Computed values

r2SCAN meta-GGA gives Pb2TaO4 in I4/mmm (at 2 GPa) (remark: without LO-TO splitting) a maximum zone-center phonon frequency (no LO-TO splitting) of 574 cm⁻¹.
rigid-ion Morse (force field) predicts that MgGeO3 in C2/m has a lowest Γ-point phonon frequency excluding acoustic modes (imaginary reported as negative) of 112.6 cm⁻¹.